Calculations on orthorhombic ordered Cd0.2Hg0.8S(100) surface (Imm2, No. 44) (8.3 Å thick film) with DFT-r2SCAN yield a surface energy γ of 0.26 J m-2.
Calculations on a neutral Ag interstitial (Ag_i) in L11 silver antimony ditelluride (supercell of 28 atoms) with DFT-PBEsol yield a displacement d_max of the most displaced host atom of 0.262 Å.